{"compound": "Ba2GdSbO6", "space_group": "Fm-3m", "method": "PBEsol+U+SOC", "net magnetic moment [μB/atom]": 0.70}
{"compound": "Ge4 Hf3 Ni4", "space_group": "Immm", "method": "r²SCAN", "volume [Å³/atom]": 14.6}
{"compound": "LaNd2SnO", "space_group": "P4/mmm", "system": "+2% biaxial strain in the (001) plane, other dimensions held", "method": "PBEsol", "remark": "doubtful: the cells may be in different spin or electronic states, so their differences needn't come from the stated change", "density of states within about 0.2 eV of the Fermi level [states/eV per atom]": 3.419, "spin polarisation near the Fermi level [%]": 87.60, "largest spin moment on one atom [μB]": 3.300, "energy relative to the unstrained cell [meV/atom]": 9.683}
{"compound": "Hg1 S1 Se1 Zn1", "space_group": "P63mc", "method": "Hartree-Fock", "calculated band gap [eV]": 7.50}
{"compound": "LaLi3Al2", "space_group": "P6/mmm", "system": "-0.5% uniaxial strain along [11-20]", "method": "revTPSS", "remark": "doubtful: the cells may differ in a second way, such as a distortion that only some of them made, so their differences needn't come from the stated change", "density of states within about 0.2 eV of the Fermi level [states/eV per atom]": 0.841}
{"compound": "Ge5 Se7", "space_group": "C2/m", "method": "HLE17", "density of states within about 0.4 eV of the Fermi level [states/eV per atom]": 0.318}
{"compound": "N2 Pb1 Si1", "space_group": "I-42d", "system": "at the lattice parameters of CaSiN2", "method": "PBEsol", "calculated smallest direct gap [eV]": 0.974}
{"compound": "RbKGeF6", "space_group": "P312", "method": "r²SCAN", "remark": "without LO-TO splitting", "highest zone-center phonon frequency [cm-1]": 601}
{"compound": "Ge1 In4 S1 Te6", "space_group": "P-3m1", "system": "at the lattice parameters of GeSb4STe6", "method": "rev-vdW-DF2", "density of states within about 0.4 eV of the Fermi level [states/eV per atom]": 0.381}
{"compound": "skippenite (Bi2Se2Te)", "space_group": "R-3m", "method": "rev-vdW-DF2", "onset of strong absorption (10 per μm) [eV]": 1.114, "reflectance at 589 nm [%]": 67.78, "refractive index at 589 nm": 5.170, "extinction coefficient at 589 nm": 5.110, "refractive index at 193 nm": 1.119, "extinction coefficient at 193 nm": 1.101}
{"compound": "Au5 Cu3", "space_group": "I4mm", "system": "8 GPa", "method": "r²SCAN", "density of states within about 0.2 eV of the Fermi level [states/eV per atom]": 0.253}
{"compound": "Ca1 Ge4 La1 Mn4", "space_group": "P4/mmm", "method": "PET-OMat-S (machine-learned potential)", "bulk modulus [GPa]": 89}